Calculated properties

r²SCAN gives Re on Al's site in InAl3As4 (P-43m) (an ordered alloy) (remark: the spin is unsure) a no. of unpaired e⁻ (charge +2) of 2, a no. of unpaired e⁻ (charge +1) of 1, a no. of unpaired e⁻ (charge 0) of 0.0, a no. of unpaired e⁻ (charge -1) of 1, an on-site magnetic moment of Re in the +2 charge state, integrated over the PAW sphere of 1.46 Bohr magnetons and an on-site magnetic moment of Re in the +1 charge state, integrated over the PAW sphere of 0.73 Bohr magnetons.
r²SCAN predicts that sodium on the silicon site in zircon (ZrSiO₄) has a no. of unpaired e⁻ (charge +3) of 0.0, a no. of unpaired e⁻ (charge +2) of 1, a no. of unpaired e⁻ (charge +1) of 0.0, a no. of unpaired e⁻ (charge 0) of 1, a no. of unpaired e⁻ (charge -1) of 0.0 and a no. of unpaired e⁻ (charge -2) of 1.
r²SCAN predicts that arsenic on the nitrogen site in Al7 B1 N8 (No. 8) (ordered alloy, substitution at a 2a site surrounded by 1 boron and 3 aluminum atoms, on average 1.83 Å away) has a no. of unpaired e⁻ (charge +2) of 0.0, a no. of unpaired e⁻ (charge +1) of 1 and a no. of unpaired e⁻ (charge 0) of 0.0.
r²SCAN gives an interstitial tantalum atom in magnesium aluminium oxide spinel (remark: the spin is unsure; a lower state may be missing) a no. of unpaired e⁻ (charge -1) of 0.0, an on-site magnetic moment of Ta in the +4 charge state, integrated over the PAW sphere of 0.69 Bohr magnetons, an on-site magnetic moment of Ta in the +3 charge state, integrated over the PAW sphere of 1.36 Bohr magnetons, an on-site magnetic moment of Ta in the +2 charge state, integrated over the PAW sphere of 1.96 Bohr magnetons, an on-site magnetic moment of Ta in the +1 charge state, integrated over the PAW sphere of 1.20 Bohr magnetons and an on-site magnetic moment of Ta in the 0 charge state, integrated over the PAW sphere of 0.56 Bohr magnetons.
r²SCAN+rVV10 gives gold on the magnesium site in Mg1 Se2 Zn1 (No. 115) (ordered alloy) a no. of unpaired e⁻ (charge 0) of 1 and a no. of unpaired e⁻ (charge -1) of 0.0.
r²SCAN predicts that iridium on the zinc site in Mg1 Se4 Zn3 (No. 215) (ordered alloy) (remark: the spin is unsure) has a no. of unpaired e⁻ (charge +2) of 1, a no. of unpaired e⁻ (charge +1) of 2, a no. of unpaired e⁻ (charge 0) of 3, a no. of unpaired e⁻ (charge -1) of 2, an on-site magnetic moment of Ir in the +2 charge state, integrated over the PAW sphere of 0.54 Bohr magnetons and an on-site magnetic moment of Ir in the +1 charge state, integrated over the PAW sphere of 1.15 Bohr magnetons.
r²SCAN gives Be on Al's site in YAl3N4 (Cm) (an ordered alloy, on the 2a site with 4 N neighbours at a mean 1.92 Å) (remark: the spin is unsure) a no. of unpaired e⁻ (charge +2) of 1, a no. of unpaired e⁻ (charge +1) of 0.0, a no. of unpaired e⁻ (charge 0) of 1 and a no. of unpaired e⁻ (charge -1) of 0.0.
r²SCAN gives an interstitial iron atom in tungstia (No. 14) (remark: a lower state may be missing) a no. of unpaired e⁻ (charge +5) of 3, a no. of unpaired e⁻ (charge +4) of 4, a no. of unpaired e⁻ (charge +3) of 5, a no. of unpaired e⁻ (charge +2) of 4, an on-site magnetic moment of Fe in the +5 charge state, integrated over the PAW sphere of 2.47 Bohr magnetons and an on-site magnetic moment of Fe in the +4 charge state, integrated over the PAW sphere of 3.22 Bohr magnetons.
r²SCAN predicts that palladium on the aluminum site in luzonite Ga₃AlAs₄ (ordered alloy) (remark: the spin is unsure) has a no. of unpaired e⁻ (charge +2) of 1, a no. of unpaired e⁻ (charge -2) of 1, an on-site magnetic moment of Pd in the +2 charge state, integrated over the PAW sphere of 0.21 Bohr magnetons and an on-site magnetic moment of Pd in the -2 charge state, integrated over the PAW sphere of 0.35 Bohr magnetons.
r²SCAN+rVV10 gives an interstitial phosphorus atom in Al1 Ga1 Sb2 (No. 115) (ordered alloy) (remark: the spin is unsure; a lower state may be missing) a no. of unpaired e⁻ (charge +1) of 0.0, a no. of unpaired e⁻ (charge 0) of 1, a no. of unpaired e⁻ (charge -1) of 0.0 and an on-site magnetic moment of P in the 0 charge state, integrated over the PAW sphere of 0.07 Bohr magnetons.